| crystal | symmetry | theory | result |
|---|---|---|---|
| CaMgSr | No. 129 | r2SCAN+rVV10, harmonic | lowest optical phonon at Γ (negative if imaginary) by r2SCAN 57 cm⁻¹; highest phonon at Γ without the LO shift by r2SCAN 192 cm⁻¹; lowest phonon among the waves that double the cell (negative if imaginary) by r2SCAN 33 cm⁻¹; most imaginary phonon (negative, or 0 if there is none) by r2SCAN 0 cm⁻¹; top of the phonon spectrum by r2SCAN 192 cm⁻¹; mean phonon frequency by r2SCAN 115 cm⁻¹ |
| CdHfO3 | Pnma | r2SCAN, harmonic | lowest optical phonon at Γ (negative if imaginary) by r2SCAN 37 cm⁻¹; highest phonon at Γ without the LO shift by r2SCAN 775 cm⁻¹; lowest phonon among the waves that double the cell (negative if imaginary) by r2SCAN 43 cm⁻¹; most imaginary phonon (negative, or 0 if there is none) by r2SCAN 0 cm⁻¹; top of the phonon spectrum by r2SCAN 775 cm⁻¹; mean phonon frequency by r2SCAN 299 cm⁻¹ |
| Sr3(AsO4)2 (strontium arsenate) | No. 166 | r2SCAN+rVV10, harmonic | lowest optical phonon at Γ (negative if imaginary) by r2SCAN 16 cm⁻¹; highest phonon at Γ without the LO shift by r2SCAN 879 cm⁻¹; lowest phonon among the waves that double the cell (negative if imaginary) by r2SCAN -39 cm⁻¹; most imaginary phonon (negative, or 0 if there is none) by r2SCAN -39 cm⁻¹; top of the phonon spectrum by r2SCAN 938 cm⁻¹ |
| Ga4V2O9 | C2/m | harmonic phonons (r2SCAN, with PBEsol+U's Born charges) | lowest optical phonon at Γ (negative if imaginary) by r2SCAN 109 cm⁻¹; highest phonon at Γ without the LO shift by r2SCAN 747 cm⁻¹; lowest phonon among the waves that double the cell (negative if imaginary) by r2SCAN 40 cm⁻¹; most imaginary phonon (negative, or 0 if there is none) by r2SCAN 0 cm⁻¹; top of the phonon spectrum by r2SCAN 790 cm⁻¹; mean phonon frequency by r2SCAN 389 cm⁻¹ |